G0W0@ωB97X-D3(BJ)//ωB97X-D3(BJ) gives gaseous Cu(MeCp)2 (name: bis(methylcyclopentadienyl)copper) (remark: not checked against measurements) an EB of occupied level 19 (numbered from the HOMO, degenerate levels grouped) of 12.6 eV, an EB of occupied level 20 (numbered from the HOMO, degenerate levels grouped) of 12.6 eV, an EB of occupied level 21 (numbered from the HOMO, degenerate levels grouped) of 13.1 eV, an EB of occupied level 22 (numbered from the HOMO, degenerate levels grouped) of 13.1 eV, an EB of occupied level 23 (numbered from the HOMO, degenerate levels grouped) of 13.1 eV and an EB of occupied level 24 (numbered from the HOMO, degenerate levels grouped) of 13.1 eV.
G0W0@ωB97X-D3(BJ)//ωB97X-D3(BJ) predicts that gaseous RhOI2 (name: diiodooxorhodium) (remark: not checked against measurements) has an EB of occupied level 19 (numbered from the HOMO, degenerate levels grouped) of 21.4 eV, an EB of occupied level 20 (numbered from the HOMO, degenerate levels grouped) of 29.2 eV and an EB of occupied level 21 (numbered from the HOMO, degenerate levels grouped) of 30.3 eV.
G0W0@ωB97X-D3(BJ)//ωB97X-D3(BJ) gives gaseous Nb(O)H(OiPr)2 (name: hydridodiisopropoxooxoniobium) (remark: not checked against measurements) an EB of occupied level 19 (numbered from the HOMO, degenerate levels grouped) of 24.7 eV, an EB of occupied level 20 (numbered from the HOMO, degenerate levels grouped) of 26.3 eV and an EB of occupied level 21 (numbered from the HOMO, degenerate levels grouped) of 30.4 eV.
G0W0@ωB97X-D3(BJ)//ωB97X-D3(BJ) predicts that gaseous PtI4 (name: platinum tetraiodide) (remark: not checked against measurements) has an EB of occupied level 19 (numbered from the HOMO, degenerate levels grouped) of 13.6 eV, an EB of occupied level 20 (numbered from the HOMO, degenerate levels grouped) of 21.1 eV, an EB of occupied level 21 (numbered from the HOMO, degenerate levels grouped) of 21.1 eV and an EB of occupied level 22 (numbered from the HOMO, degenerate levels grouped) of 21.8 eV.
G0W0@ωB97X-D3(BJ)//ωB97X-D3(BJ) gives gaseous WCl5(NiPr2) (name: pentachloro(diisopropylamido)tungsten) (remark: not checked against measurements) an EB of occupied level 19 (numbered from the HOMO, degenerate levels grouped) of 16.0 eV, an EB of occupied level 20 (numbered from the HOMO, degenerate levels grouped) of 17.4 eV, an EB of occupied level 21 (numbered from the HOMO, degenerate levels grouped) of 19.0 eV, an EB of occupied level 22 (numbered from the HOMO, degenerate levels grouped) of 20.6 eV, an EB of occupied level 23 (numbered from the HOMO, degenerate levels grouped) of 22.8 eV and an EB of occupied level 24 (numbered from the HOMO, degenerate levels grouped) of 23.2 eV.
G0W0@ωB97X-D3(BJ)//ωB97X-D3(BJ) predicts that gaseous W(CO)4(py) (name: tetracarbonyl(pyridine)tungsten) (remark: not checked against measurements) has an EB of occupied level 19 (numbered from the HOMO, degenerate levels grouped) of 17.5 eV, an EB of occupied level 20 (numbered from the HOMO, degenerate levels grouped) of 18.0 eV, an EB of occupied level 21 (numbered from the HOMO, degenerate levels grouped) of 18.4 eV, an EB of occupied level 22 (numbered from the HOMO, degenerate levels grouped) of 19.0 eV, an EB of occupied level 23 (numbered from the HOMO, degenerate levels grouped) of 21.8 eV and an EB of occupied level 24 (numbered from the HOMO, degenerate levels grouped) of 25.5 eV.
G0W0@ωB97X-D3(BJ)//ωB97X-D3(BJ) predicts that gaseous Ni(dmamp)2 (name: bis(1-dimethylamino-2-methyl-2-propoxo)nickel) (remark: not checked against measurements) has an EB of occupied level 19 (numbered from the HOMO, degenerate levels grouped) of 14.8 eV, an EB of occupied level 20 (numbered from the HOMO, degenerate levels grouped) of 15.6 eV, an EB of occupied level 21 (numbered from the HOMO, degenerate levels grouped) of 16.2 eV, an EB of occupied level 22 (numbered from the HOMO, degenerate levels grouped) of 16.3 eV, an EB of occupied level 23 (numbered from the HOMO, degenerate levels grouped) of 16.5 eV and an EB of occupied level 24 (numbered from the HOMO, degenerate levels grouped) of 17.5 eV.
G0W0@ωB97X-D3(BJ)//ωB97X-D3(BJ) gives gaseous Al(NEt2)2 (name: bis(diethylamido)aluminium) (remark: not checked against measurements) an EB of occupied level 19 (numbered from the HOMO, degenerate levels grouped) of 18.6 eV, an EB of occupied level 20 (numbered from the HOMO, degenerate levels grouped) of 19.0 eV, an EB of occupied level 21 (numbered from the HOMO, degenerate levels grouped) of 20.6 eV, an EB of occupied level 22 (numbered from the HOMO, degenerate levels grouped) of 22.7 eV, an EB of occupied level 23 (numbered from the HOMO, degenerate levels grouped) of 24.1 eV and an EB of occupied level 24 (numbered from the HOMO, degenerate levels grouped) of 27.1 eV.
G0W0@ωB97X-D3(BJ)//ωB97X-D3(BJ) gives gaseous Ir(cod) (name: (1,5-cyclooctadiene)iridium) (remark: not checked against measurements) an EB of occupied level 19 (numbered from the HOMO, degenerate levels grouped) of 16.3 eV, an EB of occupied level 20 (numbered from the HOMO, degenerate levels grouped) of 17.0 eV, an EB of occupied level 21 (numbered from the HOMO, degenerate levels grouped) of 18.0 eV, an EB of occupied level 22 (numbered from the HOMO, degenerate levels grouped) of 19.3 eV, an EB of occupied level 23 (numbered from the HOMO, degenerate levels grouped) of 21.2 eV and an EB of occupied level 24 (numbered from the HOMO, degenerate levels grouped) of 21.9 eV.
G0W0@ωB97X-D3(BJ)//ωB97X-D3(BJ) predicts that gaseous NiOBr (name: bromooxonickel) (remark: not checked against measurements) has an EB of occupied level 19 (numbered from the HOMO, degenerate levels grouped) of 28.3 eV and an EB of occupied level 20 (numbered from the HOMO, degenerate levels grouped) of 31.1 eV.
G0W0@ωB97X-D3(BJ)//ωB97X-D3(BJ) predicts that gaseous RuBr(CO)3 (name: bromotricarbonylruthenium) (remark: not checked against measurements) has an EB of occupied level 19 (numbered from the HOMO, degenerate levels grouped) of 35.2 eV and an EB of occupied level 20 (numbered from the HOMO, degenerate levels grouped) of 36.0 eV.